First-principles data

CH2CHCHCH2(ads) on Ru(10-15), lateral cell area: 1.35 nm²
functional: rev-vdW-DF2
work function at a coverage of 3.0 per nm²: 3.81 eV
average Bader charge per adsorbate at a coverage of 3.0 nm⁻²: -0.53 e
work function at a coverage of 3.7 per nm²: 3.91 eV
average Bader charge per adsorbate at a coverage of 3.7 nm⁻²: -0.47 e
work function at a coverage of 4.4 per nm²: 3.97 eV
average Bader charge per adsorbate at a coverage of 4.4 nm⁻²: -0.46 e

PtSi (Pnma), free-standing [100] nanowire (d = 0.45 nm), modeled as a periodic Pt3Si3 cell of 6 atoms
functional: RPBE on rescaled r2SCAN geometries
remark: this method missed its lab check on elements' work functions; partly reconstructed from the ideal cut; counted from a Fermi level inside its gap
work function: 4.47 eV

AlCo (Pm-3m), free-standing [110] nanowire (d = 0.85 nm), modeled as a periodic Al10Co10 cell of 20 atoms
functional: GGA-PBEsol
remark: this method missed its lab check on elements' work functions
work function: 4.37 eV

initially bare Mo(100), after adsorbing 1.3 F per nm², 0.79 nm² cell
functional: RPBE//r2SCAN+rVV10
remark: a rebuilt layer, which a real surface needn't reach; r2SCAN+rVV10 missed its lab check on level shifts; r2SCAN+rVV10's magnetism here may be an artefact
work function: 4.08 eV
work-function difference, modified minus unmodified surface: 0.18 eV

AlNi (Pm-3m), free-standing [100] nanowire (d = 0.46 nm), modeled as a periodic Al2Ni2 cell of 4 atoms
functional: PBEsol on rescaled r2SCAN geometries
remark: this method missed its lab check on elements' work functions; the relaxation wasn't fully converged
work function: 4.10 eV

epitaxial Fe film lattice-matched in plane to the bare ZrN(100) substrate, film thickness of 2 monolayers
functional: r2SCAN+rVV10
work function: 3.80 eV
minimum interatomic distance between the first monolayer and substrate N: 1.99 angstrom
average Bader charge of the first-layer atoms: -0.06 e
magnitude of the Hirshfeld spin moment per top-layer atom: 3.15 μB
d-band centre of the outermost atomic layer, referenced to the Fermi energy: -1.34 eV

RhAl (Pm-3m), free-standing 0.45 nm thick (100) film, 3 atomic layers, both faces Al-terminated
functional: PBEsol on rescaled r2SCAN geometries
remark: this method missed its lab check on elements' work functions; the relaxation wasn't fully converged
work function: 4.27 eV

Pt (Fm-3m), self-supporting film (orientation (110), thickness 0.69 nm), thickness of 5 atomic planes
functional: GGA-PBEsol
remark: this method missed its lab check on elements' work functions
work function: 5.20 eV

initially bare TiN(100), after replacing 11.2 N per nm² by O, 0.71 nm² cell
functional: rev-vdW-DF2//r2SCAN+rVV10
remark: the slab may be too thin
work function: 2.86 eV
work-function difference, modified minus unmodified surface: -0.33 eV

AlRu (Pm-3m), self-supporting film (orientation (100), thickness 1.04 nm), 7-atomic-layer slab, Al termination on both surfaces, ordered H overlayer adsorbed on the upper one at a coverage of 5.6 atoms/nm²
functional: r2SCAN meta-GGA
remark: this method missed its lab check on elements' work functions
electron work function W, mean of the top and bottom sides: 4.28 eV

Ta (Im-3m), self-supporting film (orientation (110), thickness 2.34 nm), thickness of 10 atomic planes
functional: PBEsol on rescaled r2SCAN geometries
remark: this method missed its lab check on elements' work functions
work function: 4.83 eV

aluminum (110) surface, bare before adsorption, with 17.8 × 10¹⁴ Cl atoms/cm² adsorbed, A = 0.90 nm² per surface cell
functional: RPBE//r2SCAN+rVV10
remark: a rebuilt layer, which a real surface needn't reach; r2SCAN+rVV10 missed its lab check on level shifts
work function: 5.73 eV
work-function difference, modified minus unmodified surface: 1.70 eV

an adlayer of atomic B on Ir(211), 1.09 nm² cell
functional: rev-vdW-DF2
remark: the surface itself rearranges; lies above a mixture of thinner and denser layers in rev-vdW-DF2
work function at a coverage of 14.6 per nm²: 5.75 eV
average Bader charge per adsorbate at a coverage of 14.6 nm⁻²: 0.16 e
work function at a coverage of 16.4 per nm²: 5.52 eV
average Bader charge per adsorbate at a coverage of 16.4 nm⁻²: 0.13 e
work function at a coverage of 21.9 per nm²: 5.23 eV
average Bader charge per adsorbate at a coverage of 21.9 nm⁻²: 0.09 e

SiH3 adlayer on the Si-terminated CoSi2 (111) facet, lateral cell area: 1.12 nm²
functional: rev-vdW-DF2
work function at a coverage of 6.3 per nm²: 4.48 eV
average Bader charge per adsorbate at a coverage of 6.3 nm⁻²: -0.11 e
work function at a coverage of 7.2 per nm²: 4.22 eV
average Bader charge per adsorbate at a coverage of 7.2 nm⁻²: -0.15 e
work function at a coverage of 8.1 per nm²: 4.08 eV
average Bader charge per adsorbate at a coverage of 8.1 nm⁻²: -0.14 e

copper (100) surface, bare before adsorption, with 15.8 × 10¹⁴ O atoms/cm² adsorbed, A = 1.01 nm² per surface cell
functional: RPBE//r2SCAN+rVV10
remark: a rebuilt layer, which a real surface needn't reach; r2SCAN+rVV10 missed its lab check on level shifts; r2SCAN+rVV10's magnetism here may be an artefact
work function: 5.40 eV
work-function difference, modified minus unmodified surface: 1.06 eV

adlayer of OH on the Si-terminated (011) surface of MnP-type RhSi (lattice parameters b < a < c), lateral cell area: 1.58 nm²
functional: rev-vdW-DF2
remark: the surface itself rearranges; lies above a mixture of thinner and denser layers in rev-vdW-DF2
work function at a coverage of 12.6 per nm²: 5.13 eV
average Bader charge per adsorbate at a coverage of 12.6 nm⁻²: -0.73 e

NO adlayer on the Si-terminated TaSi2 (10-12) facet, lateral cell area: 1.53 nm²
functional: rev-vdW-DF2
remark: the surface itself rearranges
work function at a coverage of 0.7 per nm²: 4.99 eV
average Bader charge per adsorbate at a coverage of 0.7 nm⁻²: -1.74 e
work function at a coverage of 2.6 per nm²: 5.05 eV
average Bader charge per adsorbate at a coverage of 2.6 nm⁻²: -1.83 e
work function at a coverage of 3.9 per nm²: 5.26 eV
average Bader charge per adsorbate at a coverage of 3.9 nm⁻²: -1.87 e

an adlayer of chd on Rh(111), 1.01 nm² cell, chd: 1,3-cyclohexadiene
functional: rev-vdW-DF2
remark: at best metastable in rev-vdW-DF2; a forced packing, past saturation
work function at a coverage of 5.0 per nm²: 3.77 eV
average Bader charge per adsorbate at a coverage of 5.0 nm⁻²: -0.22 e

NiSi2 (Fm-3m), self-supporting film (orientation (111), thickness 1.24 nm), slab of 12 atomic layers cleaved to leave Si 0.78 Å above the underlying Ni plane on each face, upper face carrying an ordered array of 8 Cl adatoms per nm²
functional: RPBE on rescaled r2SCAN geometries
remark: this method missed its lab check on elements' work functions
electron work function W, mean of the top and bottom sides: 4.98 eV

N adatom layer on CoSi(100) terminated by both Co and Si atoms, lateral cell area: 1.17 nm²
functional: rev-vdW-DF2
remark: the surface itself rearranges; lies above a mixture of thinner and denser layers in rev-vdW-DF2
work function at a coverage of 6.8 per nm²: 5.52 eV
average Bader charge per adsorbate at a coverage of 6.8 nm⁻²: -1.87 e
work function at a coverage of 8.5 per nm²: 5.59 eV
average Bader charge per adsorbate at a coverage of 8.5 nm⁻²: -1.83 e